## rhombohedral Ba-Rh-Cu compound BaRh2Cu in R3m
r²SCAN results
log moment slope with log volume: 1.91
hydrostatic bulk modulus: 73.2 GPa